BN [F-43m], Zn on B's site, net spin 2 μB at charge +1 and 1 μB at charge 0 by DD-r2SCAN -> mass-weighted displacement ΔQ between the charge states (+1/0) 0.55 amu^½ Å, largest displacement of an atom between the charge states (+1/0) 0.04 Å